* C40 TaSi2 (P6422), (0001) surface, 11.0 Å film: GGA-PBE density of states within about 0.2 eV of the Fermi energy 0.736 states/eV per atom
* Si, (001) film, about 10 Å thick, with In for the outermost Si: optB88-vdW (remark: doubtful) density of states within about 0.2 eV of the Fermi energy 0.413 states/eV per atom
* TiSnSe4 (#12), 2D form, 2-layer: PBE+D3(BJ) density of states within about 0.2 eV of the Fermi energy 0.229 states/eV per atom
* vulcanite cupric telluride: r²SCAN+D4 density of states within about 0.2 eV of the Fermi energy 0.326 states/eV per atom, ⟨vF⟩ 7.629 10⁵ m/s
* NbWS4 (#8): optB86b-vdW density of states within about 0.2 eV of the Fermi energy 0.457 states/eV per atom
* (100) PdNiGe2 surface (#31), slab thickness = 3.6 Å: GGA-PBE density of states within about 0.2 eV of the Fermi energy 0.547 states/eV per atom
* D022 VNi3: GGA-PBE density of states within about 0.2 eV of the Fermi energy 0.701 states/eV per atom, ⟨vF⟩ 2.620 10⁵ m/s
* (100) HfNiGe2 surface (#31), slab thickness = 3.9 Å: GGA-PBEsol density of states within about 0.2 eV of the Fermi energy 0.514 states/eV per atom
* Co2AsSb (Cm), (010) surface, 11.0 Å film: LDA density of states within about 0.2 eV of the Fermi energy 0.755 states/eV per atom
* ordered Sn0.5Ge0.5 (#166): r²SCAN density of states within about 0.2 eV of the Fermi energy 0.154 states/eV per atom, ⟨vF⟩ 4.894 10⁵ m/s
* gold, (111)-oriented film, ≈13-Å-thick layer: r²SCAN density of states within about 0.2 eV of the Fermi energy 0.246 states/eV per atom
* (111) SrBi3 surface (#221), slab thickness = 14.4 Å: r²SCAN density of states within about 0.2 eV of the Fermi energy 0.572 states/eV per atom
* (110) full-Heusler MnNi2Ge surface, slab thickness = 4.0 Å: GGA-PBEsol density of states within about 0.2 eV of the Fermi energy 0.680 states/eV per atom, spin polarization near the Fermi level -8.00 %, max. atomic spin moment ms 3.704 μ_B
* (11-20) Ag3Ge surface (#187), slab thickness = 8.6 Å: LDA (remark: doubtful) density of states within about 0.2 eV of the Fermi energy 0.346 states/eV per atom
* (0001) LaAu3 surface (#194), slab thickness = 9.4 Å: vdW-DF-cx (remark: doubtful) density of states within about 0.2 eV of the Fermi energy 0.407 states/eV per atom
* HfPdBi (I4mm), (110) surface, 7.2 Å film: r²SCAN+SOC density of states within about 0.2 eV of the Fermi energy 0.755 states/eV per atom
* (110) radium surface (#229), slab thickness = 17.9 Å: GGA-PBEsol density of states within about 0.2 eV of the Fermi energy 1.042 states/eV per atom
* (11-20) Sn3CGe2 surface (#156), slab thickness = 6.1 Å: r²SCAN (remark: doubtful) density of states within about 0.2 eV of the Fermi energy 0.225 states/eV per atom
* (010) C54-titanium disilicide surface, slab thickness = 6.2 Å: PW91 density of states within about 0.2 eV of the Fermi energy 0.599 states/eV per atom
* TaSiC2 (P63mc): GGA-PBE density of states within about 0.2 eV of the Fermi energy 0.367 states/eV per atom, polycrystalline shear modulus in the Voigt-Reuss-Hill approximation 96.40 GPa, Hill Young's modulus EH 248.9 GPa, elastic modulus C11 374.8 GPa, elastic modulus C12 111.8 GPa, elastic modulus C13 104.7 GPa
* (11-20) Co2AsI surface (#187), slab thickness = 7.2 Å: GGA-PBE density of states within about 0.2 eV of the Fermi energy 1.214 states/eV per atom
* RhCo4 (#87): r²SCAN density of states within about 0.2 eV of the Fermi energy 0.832 states/eV per atom, spin polarization near the Fermi level -65.46 %, max. atomic spin moment ms 1.942 μ_B
* Pt2Pd3 (#71): LDA (VWN) density of states within about 0.2 eV of the Fermi energy 2.000 states/eV per atom
* (100) PtPdGeSi surface (#31), slab thickness = 5.4 Å: GGA-PBEsol density of states within about 0.2 eV of the Fermi energy 0.451 states/eV per atom